DFT results

crystal & space group & case & method & remark & result \\
\hline
Nb$_5$Mo & Cmmm & -3.6% [010] uniaxial strain & LDA (VWN) & - & density of states within about 0.2 eV of the Fermi level 1.199 states/eV per atom \\
ThSi2-type BaGe$_2$ & I4$_1$/amd & - & DFT (r2SCAN) & doubtful & Drude plasma energy (mean over directions) 2.666 eV; Drude plasma energy (in the basal plane) 2.881 eV; Drude plasma energy (along c) 2.174 eV \\
B$_5$P$_2$AsBi$_2$ & C2 & - & HLE17 & - & hole mass (harmonic mean over directions) 0.321 m_e \\
B3NP2 & Imm2 & - & PET-MAD-S 1.6 (machine-learned potential) & - & shear modulus (Hill average) 184.7 GPa; Young's modulus (Hill average) 424.8 GPa; Poisson's ratio (Hill average) 0.150; Vickers hardness (empirical estimate) 27.88 GPa; longitudinal speed of sound in a polycrystal 12.01 km/s; transverse speed of sound in a polycrystal 7.703 km/s \\
RaMgPH & P3m1 & on the lattice of RaMgAsH & PBEsol+SOC & - & theoretical smallest direct gap 2.052 eV \\
Hg3ZnSe2Te2 & R3m & - & DFT-PBEsol & - & volume 30.0 Å³ per atom \\
Na$_2$LiO$_9$ & Imm2 & - & hybrid DFT (HSE06) & - & volume 12.0 Å³ per atom \\
Au$_2$AlBSe$_4$ & I-4 & - & DFT-PBEsol & - & formation energy -0.18 eV per atom \\
MnP-type WP & Pnma & - & PET-OMAD-S (machine-learned potential) & - & lowest optical phonon at the zone centre (negative if imaginary) 131.7 cm⁻¹ \\
PdNiO$_2$ & R-3m & (0001) biaxial strain, ε = +1% & hybrid DFT (HSE06) & - & theoretical band gap 0.00 eV \\
Nb2IrCo3 & R-3m & on the lattice of Zr2IrCo3 & DFT (r2SCAN) & doubtful: the cells may be in different spin or electronic states, so their differences needn't come from the stated change & lowest optical phonon at the zone centre (negative if imaginary) 89.74 cm⁻¹ \\
Re2MoS5Te & Cm & - & revTPSS & - & density of states within about 0.4 eV of the Fermi level 0.436 states/eV per atom \\
MgAl$_2$O$_4$ spinel & - & +2.4% [111] uniaxial strain & RS-DDH & - & theoretical smallest direct gap 8.534 eV \\
Cs$_2$MoOBr$_5$ & I4mm & (001) biaxial strain, ε = +3% & DFT (r2SCAN) & - & net magnetic moment 0.11 μB per atom \\
Hf$_3$S$_3$Se$_2$Te & R3 & - & HSE06+D3(BJ) & - & theoretical smallest direct gap 1.892 eV \\
Ge$_2$SnS$_2$Te & P3m1 & - & PET-MAD-S 1.6 (machine-learned potential) & without LO-TO splitting & highest zone-center phonon frequency 263 cm⁻¹ \\
MoSi$_5$Ge$_6$ & P3m1 & - & GFN1-xTB (tight binding) & - & bulk modulus 76 GPa \\
Al$_2$B$_2$P$_3$Sb & R3m & - & r2SCAN0 & - & theoretical band gap 2.01 eV \\
LaPtSn & P-6m2 & - & WC & - & density of states within about 0.4 eV of the Fermi level 0.599 states/eV per atom \\
Ba$_2$Mg$_3$Zn & R-3m & - & SevenNet-0 (machine-learned potential) & - & formation energy -0.11 eV per atom \\
Mg$_2$CuInSe$_4$ & I-42m & keeping the Mg$_2$CuGaSe$_4$ lattice & evGW@r2SCAN & - & theoretical band gap 1.98 eV \\
RbCsAg$_3$AuAs$_2$ & Cm & - & DFT (r2SCAN) & - & lowest optical phonon at the zone centre (negative if imaginary) 31.29 cm⁻¹ \\
Ga$_5$N$_3$As$_2$ & R3m & under 7.5 GPa & DFT-PBEsol & - & volume 14.5 Å³ per atom \\
CsKRbIrH$_6$ & F-43m & - & DFT-PBEsol & - & bulk modulus 26 GPa \\
KNaIn$_2$Si$_2$ & P4mm & - & DFT-PBEsol & - & volume 26.1 Å³ per atom \\
Ga$_2$Al$_2$N$_3$Sb & Cm & - & DFT-PBEsol & - & lowest optical phonon at the zone centre (negative if imaginary) 69.73 cm⁻¹ \\
In$_3$Ga$_3$SSe$_5$ & Cm & (001) biaxial strain, ε$_∥$ = +1.5%, ε$_⊥$ = 0 & r2SCAN+D3(BJ) & without LO-TO splitting & highest zone-center phonon frequency 317 cm⁻¹ \\
Ba$_4$FeCoO$_6$ & C2/m & - & hybrid DFT (HSE06) & - & formation energy -2.25 eV per atom \\
ScAgCr$_2$O$_8$ & I-4m2 & - & hybrid DFT (HSE06) & - & theoretical smallest direct gap 2.113 eV; hole mass (harmonic mean over directions) 2.653 m_e \\
Sr$_6$AsN & C2/m & -3% strain along the [100] axis, no transverse cell relaxation & CHGNet 0.3.0 (machine-learned potential) & - & energy relative to the unstrained cell 2.787 meV/atom; uniaxial stress, positive in tension -0.798 GPa \\
Al$_3$BP$_4$ & P-4m2 & - & r2SCAN0 & - & theoretical smallest direct gap 2.555 eV \\
Sn6SSe4Te & P3m1 & - & DFT (r2SCAN) & doubtful: this method may have relaxed the cell to another structure than the given one & theoretical smallest direct gap 0.279 eV \\